With r2SCAN, we obtain for the (11-2) Ni3Pt7 surface (C2/m) a surface energy of 1.69 J/m2. With r2SCAN, we obtain for the (310) LiZn2Be2AlS6 surface (Pna2_1) a surface energy of 0.47 J/m2. Calculations on the (211) Zr3Al surface (Pm-3n) with r2SCAN yield a surface energy of 1.70 J/m2. With r2SCAN+rVV10, we obtain for the (10-2) CoRuSbTe3 surface (P2_1) (no spin) a surface energy of 1.15 J/m2. Calculations on the (100) Rb2Ta2WTeO12 surface (C2/m) with r2SCAN yield a surface energy of 1.03 J/m2. Calculations on the (013) Y2RuIr surface (Pmma) with r2SCAN yield a surface energy of 1.38 J/m2. Calculations on the (510) Be2Sc2Al4O11 surface (C2/c) with r2SCAN yield a surface energy of 1.53 J/m2. With r2SCAN+rVV10, we obtain for the (10-16) Ga3AlSbAs3 surface (P3m1) a surface energy of 0.83 J/m2. With r2SCAN, we obtain for the (110) Ca2Cu2Al surface (Immm) a surface energy of 0.78 J/m2. With r2SCAN, we obtain for the (001) SiOS surface (C2) a surface energy of 0.03 J/m2. Calculations on the (021) Ba2InBi2F surface (P2_12_12_1) with r2SCAN+rVV10 (remark: may be polar) yield a surface energy of 0.67 J/m2. With r2SCAN, we obtain for the (010) Zn3Al6SiP4Se8 surface (P2) (remark: may be polar) a surface energy of 0.84 J/m2.